Computed values

Compound; Case; Method; Remark; log10(uptake rate on H-terminated Si / uptake rate on Si3N4) at 250 °C (lower bound); log10(uptake rate on H-terminated Si / uptake rate on Si3N4) at 400 °C (lower bound); log10(uptake rate on H-terminated Si / uptake rate on Si3N4) at 550 °C (lower bound); Upper bound on log₁₀[r_uptake(H-terminated Si)/r_uptake(Si3N4)] at T = 250 °C; Upper bound on log₁₀[r_uptake(H-terminated Si)/r_uptake(Si3N4)] at T = 400 °C; Upper bound on log₁₀[r_uptake(H-terminated Si)/r_uptake(Si3N4)] at T = 550 °C
Si(100)-(2×1), with one H on each dimer atom versus amorphous Si3N4 with 4.3 NH2 and 4.3 NH per nm²; initial uptake of Si2Cl6 with no inhibitor, precursor at 10 Pa; transition-state theory on optB88-vdW//r²SCAN+rVV10 (no better than guessing on published processes); "r2SCAN+rVV10 missed its lab check on sticking probabilities; first steps on ideal surfaces, not a film's selectivity; one patch of a glass that a learned potential made; the limits are for a further step that takes 1 s or no time; the slab has a lower form; this approach missed its lab check on selectivity"; -15.1; -11.3; -9.0; -11.8; -8.8; -6.9